{"formula": "elemental silicon", "sg": "Fd3̄m, no. 227", "case": "decohesion between adjacent (111) planes, interlayer spacing 2.36 Å at the cleavage plane", "xc": "DFT (r2SCAN)", "cleavage stress σ at an opening of 0.15 Å (unrelaxed) [GPa]": 12.4, "cleavage stress σ at an opening of 0.3 Å (unrelaxed) [GPa]": 18.8, "cleavage stress σ at an opening of 0.45 Å (unrelaxed) [GPa]": 21.6, "cleavage stress σ at an opening of 0.6 Å (unrelaxed) [GPa]": 22.3, "cleavage stress σ at an opening of 0.8 Å (unrelaxed) [GPa]": 21.4, "cleavage stress σ at an opening of 1.05 Å (unrelaxed) [GPa]": 19.0}
{"formula": "Ru", "sg": "P63/mmc", "case": "cleavage on the (10-10) plane, cut between atomic planes 1.56 Å apart", "xc": "DFT (r2SCAN)", "remark": "r2SCAN probably overstates the clean faces' magnetism", "cleavage stress σ at an opening of 0.15 Å (unrelaxed) [GPa]": 24.3, "cleavage stress σ at an opening of 0.3 Å (unrelaxed) [GPa]": 37.4, "cleavage stress σ at an opening of 0.45 Å (unrelaxed) [GPa]": 43.2, "cleavage stress σ at an opening of 0.56 Å (unrelaxed) [GPa]": 44.2, "cleavage stress σ at an opening of 0.6 Å (unrelaxed) [GPa]": 44.1, "cleavage stress σ at an opening of 0.8 Å (unrelaxed) [GPa]": 41.0}
{"formula": "magnesium monoxide", "sg": "Fm3̄m, no. 225", "case": "decohesion between adjacent (100) planes, magnesium and oxygen in the top layer of each fracture surface, split between planes spaced 2.10 Å apart", "xc": "DFT (r2SCAN)", "cleavage stress σ at an opening of 0.15 Å (unrelaxed) [GPa]": 14.9, "cleavage stress σ at an opening of 0.3 Å (unrelaxed) [GPa]": 19.5, "cleavage stress σ at an opening of 0.38 Å (unrelaxed) [GPa]": 19.9, "cleavage stress σ at an opening of 0.45 Å (unrelaxed) [GPa]": 19.6, "cleavage stress σ at an opening of 0.6 Å (unrelaxed) [GPa]": 17.7, "cleavage stress σ at an opening of 0.8 Å (unrelaxed) [GPa]": 14.1}
{"formula": "PbS", "sg": "Fm-3m", "case": "cleavage on the (100) plane, cut between atomic planes 2.99 Å apart, with Pb and S outermost on both sides", "xc": "DFT (r2SCAN)", "cleavage stress σ at an opening of 0.15 Å (unrelaxed) [GPa]": 3.00, "cleavage stress σ at an opening of 0.3 Å (unrelaxed) [GPa]": 4.31, "cleavage stress σ at an opening of 0.45 Å (unrelaxed) [GPa]": 4.69, "cleavage stress σ at an opening of 0.6 Å (unrelaxed) [GPa]": 4.54, "cleavage stress σ at an opening of 0.8 Å (unrelaxed) [GPa]": 3.98, "cleavage stress σ at an opening of 1.05 Å (unrelaxed) [GPa]": 3.13}
{"formula": "boron nitride", "sg": "P6₃/mmc, no. 194", "case": "decohesion between adjacent (0001) planes, layered hexagonal structure, cleaved between atomic planes separated by 3.26 Å, each surface terminated by both B and N", "xc": "r2SCAN+rVV10", "cleavage stress σ at an opening of 0.15 Å (unrelaxed) [GPa]": 1.34, "cleavage stress σ at an opening of 0.3 Å (unrelaxed) [GPa]": 2.02, "cleavage stress σ at an opening of 0.45 Å (unrelaxed) [GPa]": 2.33, "cleavage stress σ at an opening of 0.55 Å (unrelaxed) [GPa]": 2.36, "cleavage stress σ at an opening of 0.6 Å (unrelaxed) [GPa]": 2.36, "cleavage stress σ at an opening of 0.8 Å (unrelaxed) [GPa]": 2.23}
{"formula": "copper", "sg": "Fm3̄m, no. 225", "case": "decohesion at a (111) layer of antimony atoms substituting for copper, antimony sheet concentration 4.52/nm², equivalent to 1 in every 4 primitive planar cells, neutral supercell, split at an interlayer distance of 2.06 Å", "xc": "DFT (r2SCAN)", "cleavage stress σ at an opening of 0.25 Å (unrelaxed) [GPa]": 12.6, "cleavage stress σ at an opening of 0.45 Å (unrelaxed) [GPa]": 14.9, "cleavage stress σ at an opening of 0.65 Å (unrelaxed) [GPa]": 14.1, "cleavage stress σ at an opening of 0.9 Å (unrelaxed) [GPa]": 11.6, "cleavage stress σ at an opening of 1.4 Å (unrelaxed) [GPa]": 6.50, "cleavage stress σ at an opening of 2.2 Å (unrelaxed) [GPa]": 2.13}
{"formula": "tantalum(IV) carbide", "sg": "Fm3̄m, no. 225", "case": "decohesion between adjacent (110) planes, tantalum and carbon in the top layer of each fracture surface, split between planes spaced 1.58 Å apart", "xc": "DFT (r2SCAN)", "remark": "r2SCAN probably overstates the clean faces' magnetism", "cleavage stress σ at an opening of 1.05 Å (unrelaxed) [GPa]": 39.9, "cleavage stress σ at an opening of 1.4 Å (unrelaxed) [GPa]": 27.3, "cleavage stress σ at an opening of 1.9 Å (unrelaxed) [GPa]": 14.7, "cleavage stress σ at an opening of 2.6 Å (unrelaxed) [GPa]": 6.33, "cleavage stress σ at an opening of 3.6 Å (unrelaxed) [GPa]": 1.93}
{"formula": "Ir", "sg": "Fm-3m", "case": "cleavage on the (100) plane, cut between atomic planes 1.92 Å apart", "xc": "DFT (r2SCAN)", "cleavage stress σ at an opening of 0.15 Å (unrelaxed) [GPa]": 27.9, "cleavage stress σ at an opening of 0.3 Å (unrelaxed) [GPa]": 42.2, "cleavage stress σ at an opening of 0.45 Å (unrelaxed) [GPa]": 47.9, "cleavage stress σ at an opening of 0.52 Å (unrelaxed) [GPa]": 48.5, "cleavage stress σ at an opening of 0.6 Å (unrelaxed) [GPa]": 47.9, "cleavage stress σ at an opening of 0.8 Å (unrelaxed) [GPa]": 42.8}
{"formula": "NbAl3", "sg": "I4/mmm", "case": "cleavage on the (100) plane, D022 structure, cut between atomic planes 1.92 Å apart, with Nb and Al outermost on both sides", "xc": "DFT (r2SCAN)", "cleavage stress σ at an opening of 0.15 Å (unrelaxed) [GPa]": 14.2, "cleavage stress σ at an opening of 0.3 Å (unrelaxed) [GPa]": 23.7, "cleavage stress σ at an opening of 0.45 Å (unrelaxed) [GPa]": 29.3, "cleavage stress σ at an opening of 0.6 Å (unrelaxed) [GPa]": 31.5, "cleavage stress σ at an opening of 0.64 Å (unrelaxed) [GPa]": 31.6, "cleavage stress σ at an opening of 0.8 Å (unrelaxed) [GPa]": 30.6}
{"formula": "titanium(III) nitride", "sg": "Fm3̄m, no. 225", "case": "decohesion between adjacent (311) planes, fracture surfaces ending in N and Ti layers respectively, originally 0.64 Å apart", "xc": "DFT (r2SCAN)", "remark": "r2SCAN probably overstates the clean faces' magnetism", "cleavage stress σ at an opening of 0.15 Å (unrelaxed) [GPa]": 26.3, "cleavage stress σ at an opening of 0.3 Å (unrelaxed) [GPa]": 39.3, "cleavage stress σ at an opening of 0.45 Å (unrelaxed) [GPa]": 44.2, "cleavage stress σ at an opening of 0.52 Å (unrelaxed) [GPa]": 44.7, "cleavage stress σ at an opening of 0.6 Å (unrelaxed) [GPa]": 44.2, "cleavage stress σ at an opening of 0.8 Å (unrelaxed) [GPa]": 40.3}
{"formula": "rhodium aluminide", "sg": "Pm3̄m, no. 221", "case": "decohesion between adjacent (111) planes, fracture surfaces ending in Al and Rh layers respectively, originally 0.86 Å apart", "xc": "DFT (r2SCAN)", "cleavage stress σ at an opening of 1.4 Å (unrelaxed) [GPa]": 20.3, "cleavage stress σ at an opening of 1.9 Å (unrelaxed) [GPa]": 12.4, "cleavage stress σ at an opening of 2.6 Å (unrelaxed) [GPa]": 5.08, "cleavage stress σ at an opening of 3.6 Å (unrelaxed) [GPa]": 1.44}
{"formula": "carbon", "sg": "Fd3̄m, no. 227", "case": "decohesion between adjacent (110) planes, interlayer spacing 1.26 Å at the cleavage plane", "xc": "DFT (r2SCAN)", "cleavage stress σ at an opening of 1.05 Å (unrelaxed) [GPa]": 82.3, "cleavage stress σ at an opening of 1.4 Å (unrelaxed) [GPa]": 30.1, "cleavage stress σ at an opening of 1.9 Å (unrelaxed) [GPa]": 7.64, "cleavage stress σ at an opening of 2.6 Å (unrelaxed) [GPa]": 1.82, "cleavage stress σ at an opening of 3.6 Å (unrelaxed) [GPa]": 0.35}
{"formula": "Al", "sg": "Fm-3m", "case": "cleavage through a sheet of Ni on Al sites in the (111) plane, 3.63 Ni per nm² or 1 per 4 primitive cells of the plane, neutral cell, cut between atomic planes 2.30 Å apart", "xc": "DFT (r2SCAN)", "cleavage stress σ at an opening of 2.2 Å (unrelaxed) [GPa]": 2.60}
{"formula": "Co", "sg": "P63/mmc", "case": "cleavage through a sheet of interstitial H in the (0001) plane, 9.56 H per nm² or 1 per 2 primitive cells of the plane, neutral cell, cut between atomic planes 1.98 Å apart", "xc": "DFT-PBEsol", "cleavage stress σ at an opening of 0.25 Å (unrelaxed) [GPa]": 26.9, "cleavage stress σ at an opening of 0.45 Å (unrelaxed) [GPa]": 32.9, "cleavage stress σ at an opening of 0.5 Å (unrelaxed) [GPa]": 33.0, "cleavage stress σ at an opening of 0.65 Å (unrelaxed) [GPa]": 31.6, "cleavage stress σ at an opening of 0.9 Å (unrelaxed) [GPa]": 26.2, "cleavage stress σ at an opening of 1.4 Å (unrelaxed) [GPa]": 14.1}
{"formula": "Zn", "sg": "P63/mmc", "case": "cleavage on the (10-10) plane, cut between atomic planes 1.51 Å apart", "xc": "DFT (r2SCAN)", "cleavage stress σ at an opening of 0.15 Å (unrelaxed) [GPa]": 9.30, "cleavage stress σ at an opening of 0.3 Å (unrelaxed) [GPa]": 13.7, "cleavage stress σ at an opening of 0.45 Å (unrelaxed) [GPa]": 15.5, "cleavage stress σ at an opening of 0.53 Å (unrelaxed) [GPa]": 15.8, "cleavage stress σ at an opening of 0.6 Å (unrelaxed) [GPa]": 15.4, "cleavage stress σ at an opening of 0.8 Å (unrelaxed) [GPa]": 12.6}
{"formula": "platinum", "sg": "Fm3̄m, no. 225", "case": "decohesion between adjacent (111) planes, interlayer spacing 2.27 Å at the cleavage plane", "xc": "DFT (r2SCAN)", "remark": "a lower, probably false magnetic state was set aside", "cleavage stress σ at an opening of 0.15 Å (unrelaxed) [GPa]": 16.6, "cleavage stress σ at an opening of 0.3 Å (unrelaxed) [GPa]": 24.5, "cleavage stress σ at an opening of 0.45 Å (unrelaxed) [GPa]": 26.7, "cleavage stress σ at an opening of 0.6 Å (unrelaxed) [GPa]": 25.6, "cleavage stress σ at an opening of 0.8 Å (unrelaxed) [GPa]": 22.0, "cleavage stress σ at an opening of 1.05 Å (unrelaxed) [GPa]": 16.7}
{"formula": "common salt", "sg": "Fm3̄m, no. 225", "case": "decohesion between adjacent (211) planes, sodium and chlorine in the top layer of each fracture surface, split between planes spaced 1.14 Å apart", "xc": "DFT (r2SCAN)", "cleavage stress σ at an opening of 1.05 Å (unrelaxed) [GPa]": 6.07, "cleavage stress σ at an opening of 1.4 Å (unrelaxed) [GPa]": 5.46, "cleavage stress σ at an opening of 1.9 Å (unrelaxed) [GPa]": 4.11, "cleavage stress σ at an opening of 2.6 Å (unrelaxed) [GPa]": 2.52, "cleavage stress σ at an opening of 3.6 Å (unrelaxed) [GPa]": 1.17}
{"formula": "lithium metaniobate", "sg": "R3c, no. 161", "case": "decohesion between adjacent (011̄2) planes, LiNbO₃-type, cleaved between atomic layers 0.98 Å apart to give Li- and O-terminated surfaces", "xc": "DFT (r2SCAN)", "cleavage stress σ at an opening of 0.15 Å (unrelaxed) [GPa]": 11.9, "cleavage stress σ at an opening of 0.3 Å (unrelaxed) [GPa]": 17.4, "cleavage stress σ at an opening of 0.45 Å (unrelaxed) [GPa]": 19.2, "cleavage stress σ at an opening of 0.49 Å (unrelaxed) [GPa]": 19.2, "cleavage stress σ at an opening of 0.6 Å (unrelaxed) [GPa]": 18.8, "cleavage stress σ at an opening of 0.8 Å (unrelaxed) [GPa]": 16.9}
{"formula": "NiSi2", "sg": "Fm-3m", "case": "cleavage on the (110) plane, fluorite-type structure, cut between atomic planes 1.90 Å apart, with Ni and Si outermost on both sides", "xc": "DFT (r2SCAN)", "cleavage stress σ at an opening of 1.4 Å (unrelaxed) [GPa]": 7.10, "cleavage stress σ at an opening of 1.9 Å (unrelaxed) [GPa]": 3.68, "cleavage stress σ at an opening of 2.6 Å (unrelaxed) [GPa]": 1.71, "cleavage stress σ at an opening of 3.6 Å (unrelaxed) [GPa]": 0.51}
{"formula": "gold", "sg": "Fm3̄m, no. 225", "case": "decohesion at a (111) layer of indium atoms substituting for gold, indium sheet concentration 3.39/nm², equivalent to 1 in every 4 primitive planar cells, neutral supercell, split at an interlayer distance of 2.38 Å", "xc": "DFT (r2SCAN)", "cleavage stress σ at an opening of 0.25 Å (unrelaxed) [GPa]": 9.05, "cleavage stress σ at an opening of 0.45 Å (unrelaxed) [GPa]": 10.5, "cleavage stress σ at an opening of 0.65 Å (unrelaxed) [GPa]": 9.91, "cleavage stress σ at an opening of 0.9 Å (unrelaxed) [GPa]": 8.36, "cleavage stress σ at an opening of 1.4 Å (unrelaxed) [GPa]": 5.23, "cleavage stress σ at an opening of 2.2 Å (unrelaxed) [GPa]": 2.02}
{"formula": "tungsten silicide", "sg": "I4/mmm, no. 139", "case": "decohesion between adjacent (103) planes, C11b crystal, both fracture surfaces (W+Si)-terminated, layer spacing 2.00 Å at the cleavage plane", "xc": "DFT (r2SCAN)", "cleavage stress σ at an opening of 0.15 Å (unrelaxed) [GPa]": 25.6, "cleavage stress σ at an opening of 0.3 Å (unrelaxed) [GPa]": 40.3, "cleavage stress σ at an opening of 0.45 Å (unrelaxed) [GPa]": 46.7, "cleavage stress σ at an opening of 0.52 Å (unrelaxed) [GPa]": 47.4, "cleavage stress σ at an opening of 0.6 Å (unrelaxed) [GPa]": 46.6, "cleavage stress σ at an opening of 0.8 Å (unrelaxed) [GPa]": 40.4}
{"formula": "aluminium nitride", "sg": "P6₃mc, no. 186", "case": "decohesion at a (101̄0) layer of beryllium atoms substituting for aluminum, B4 structure, planar density of beryllium atoms 1.62/nm², equivalent to 1 in 4 primitive cells of the plane, zero net cell charge, atomic layers 1.79 Å apart at the cleavage plane, each half ending in Al and N", "xc": "DFT (r2SCAN)", "cleavage stress σ at an opening of 0.25 Å (unrelaxed) [GPa]": 37.3, "cleavage stress σ at an opening of 0.45 Å (unrelaxed) [GPa]": 43.3, "cleavage stress σ at an opening of 0.65 Å (unrelaxed) [GPa]": 40.9, "cleavage stress σ at an opening of 0.9 Å (unrelaxed) [GPa]": 33.6, "cleavage stress σ at an opening of 1.4 Å (unrelaxed) [GPa]": 18.6, "cleavage stress σ at an opening of 2.2 Å (unrelaxed) [GPa]": 5.92}
{"formula": "nickel monoaluminide", "sg": "Pm3̄m, no. 221", "case": "decohesion between adjacent (310) planes, nickel and aluminum in the top layer of each fracture surface, split between planes spaced 0.90 Å apart", "xc": "DFT (r2SCAN)", "remark": "r2SCAN probably overstates the clean faces' magnetism", "cleavage stress σ at an opening of 0.15 Å (unrelaxed) [GPa]": 14.1, "cleavage stress σ at an opening of 0.3 Å (unrelaxed) [GPa]": 22.3, "cleavage stress σ at an opening of 0.45 Å (unrelaxed) [GPa]": 26.6, "cleavage stress σ at an opening of 0.6 Å (unrelaxed) [GPa]": 28.4, "cleavage stress σ at an opening of 0.67 Å (unrelaxed) [GPa]": 28.5, "cleavage stress σ at an opening of 0.8 Å (unrelaxed) [GPa]": 28.1}
{"formula": "Rh", "sg": "Fm-3m", "case": "cleavage on the (110) plane, cut between atomic planes 1.34 Å apart", "xc": "DFT (r2SCAN)", "remark": "r2SCAN probably overstates the clean faces' magnetism", "cleavage stress σ at an opening of 1.05 Å (unrelaxed) [GPa]": 26.4, "cleavage stress σ at an opening of 1.4 Å (unrelaxed) [GPa]": 20.1, "cleavage stress σ at an opening of 1.9 Å (unrelaxed) [GPa]": 12.1, "cleavage stress σ at an opening of 2.6 Å (unrelaxed) [GPa]": 5.36, "cleavage stress σ at an opening of 3.6 Å (unrelaxed) [GPa]": 1.44}
{"formula": "Be", "sg": "P63/mmc", "case": "cleavage on the (01-12) plane, cut between atomic planes 0.44 Å apart", "xc": "DFT (r2SCAN)", "cleavage stress σ at an opening of 1.4 Å (unrelaxed) [GPa]": 12.1, "cleavage stress σ at an opening of 1.9 Å (unrelaxed) [GPa]": 5.62, "cleavage stress σ at an opening of 2.6 Å (unrelaxed) [GPa]": 2.65, "cleavage stress σ at an opening of 3.6 Å (unrelaxed) [GPa]": 0.90}
{"formula": "Al2O3", "sg": "R-3c", "case": "cleavage on the (11-20) plane, corundum-type structure, cut between atomic planes 0.54 Å apart, with O outermost on both sides", "xc": "DFT (r2SCAN)", "cleavage stress σ at an opening of 0.15 Å (unrelaxed) [GPa]": 32.0, "cleavage stress σ at an opening of 0.3 Å (unrelaxed) [GPa]": 46.1, "cleavage stress σ at an opening of 0.45 Å (unrelaxed) [GPa]": 49.7, "cleavage stress σ at an opening of 0.6 Å (unrelaxed) [GPa]": 47.5, "cleavage stress σ at an opening of 0.8 Å (unrelaxed) [GPa]": 40.6, "cleavage stress σ at an opening of 1.05 Å (unrelaxed) [GPa]": 30.2}
{"formula": "indium metal", "sg": "I4/mmm, no. 139", "case": "decohesion between adjacent (100) planes, body-centred tetragonal structure, cut between atomic planes 1.61 Å apart", "xc": "DFT (r2SCAN)", "remark": "in r2SCAN the structure is unstable, or nearly so, even before it's strained", "cleavage stress σ at an opening of 0.15 Å (unrelaxed) [GPa]": 2.20, "cleavage stress σ at an opening of 0.3 Å (unrelaxed) [GPa]": 3.33, "cleavage stress σ at an opening of 0.45 Å (unrelaxed) [GPa]": 3.84, "cleavage stress σ at an opening of 0.56 Å (unrelaxed) [GPa]": 3.94, "cleavage stress σ at an opening of 0.6 Å (unrelaxed) [GPa]": 3.92, "cleavage stress σ at an opening of 0.8 Å (unrelaxed) [GPa]": 3.82}
{"formula": "elemental iron", "sg": "Im3̄m, no. 229", "case": "decohesion at a (110) layer of antimony atoms substituting for iron, antimony sheet concentration 4.55/nm², equivalent to 1 in every 4 primitive planar cells, neutral supercell, split at an interlayer distance of 1.97 Å", "xc": "DFT-PBEsol", "cleavage stress σ at an opening of 0.25 Å (unrelaxed) [GPa]": 25.9, "cleavage stress σ at an opening of 0.45 Å (unrelaxed) [GPa]": 32.1, "cleavage stress σ at an opening of 0.51 Å (unrelaxed) [GPa]": 32.4, "cleavage stress σ at an opening of 0.65 Å (unrelaxed) [GPa]": 31.4, "cleavage stress σ at an opening of 0.9 Å (unrelaxed) [GPa]": 26.4, "cleavage stress σ at an opening of 1.4 Å (unrelaxed) [GPa]": 15.5}
{"formula": "hafnium(IV) oxide", "sg": "P2₁/c, no. 14", "case": "decohesion between adjacent (010) planes, baddeleyite form, cell edges a < b < c, 100° between a and c, bulk layer spacing 0.08 Å at the cut, each face ending in oxygen", "xc": "DFT (r2SCAN)", "cleavage stress σ at an opening of 1.05 Å (unrelaxed) [GPa]": 34.0, "cleavage stress σ at an opening of 1.4 Å (unrelaxed) [GPa]": 21.8, "cleavage stress σ at an opening of 1.9 Å (unrelaxed) [GPa]": 10.4, "cleavage stress σ at an opening of 2.6 Å (unrelaxed) [GPa]": 3.68, "cleavage stress σ at an opening of 3.6 Å (unrelaxed) [GPa]": 0.88}
{"formula": "tantalum(III) nitride", "sg": "P6̄m2, no. 187", "case": "decohesion between adjacent (112̄2) planes, WC structure, interlayer spacing of 1.03 Å at the cut, mixed Ta/N termination on both faces", "xc": "DFT (r2SCAN)", "cleavage stress σ at an opening of 1.05 Å (unrelaxed) [GPa]": 39.5, "cleavage stress σ at an opening of 1.4 Å (unrelaxed) [GPa]": 20.8, "cleavage stress σ at an opening of 1.9 Å (unrelaxed) [GPa]": 8.55, "cleavage stress σ at an opening of 2.6 Å (unrelaxed) [GPa]": 4.11, "cleavage stress σ at an opening of 3.6 Å (unrelaxed) [GPa]": 1.72}
{"formula": "gallium sesquioxide", "sg": "C2/m, no. 12", "case": "decohesion between adjacent (100) planes, β-gallia structure, a > c > b, β = 104°, cleavage between two adjacent oxygen planes separated by 1.83 Å", "xc": "DFT (r2SCAN)", "cleavage stress σ at an opening of 0.15 Å (unrelaxed) [GPa]": 12.4, "cleavage stress σ at an opening of 0.3 Å (unrelaxed) [GPa]": 15.9, "cleavage stress σ at an opening of 0.38 Å (unrelaxed) [GPa]": 16.2, "cleavage stress σ at an opening of 0.45 Å (unrelaxed) [GPa]": 16.0, "cleavage stress σ at an opening of 0.6 Å (unrelaxed) [GPa]": 14.0, "cleavage stress σ at an opening of 0.8 Å (unrelaxed) [GPa]": 10.6}
{"formula": "TiC", "sg": "Fm-3m", "case": "cleavage on the (100) plane, cut between atomic planes 2.16 Å apart, with Ti and C outermost on both sides", "xc": "DFT (r2SCAN)", "cleavage stress σ at an opening of 1.4 Å (unrelaxed) [GPa]": 11.0, "cleavage stress σ at an opening of 1.9 Å (unrelaxed) [GPa]": 4.90, "cleavage stress σ at an opening of 2.6 Å (unrelaxed) [GPa]": 1.63, "cleavage stress σ at an opening of 3.6 Å (unrelaxed) [GPa]": 0.28}